First-principles data

Crystal; Space group; Theory; Largest lasting moment of a d shell in the paramagnet [μB]; Largest instantaneous moment of a d shell [μB]
Mn₂LaGe₂N; No. 65; PBEsol+DMFT; 2.408; 2.857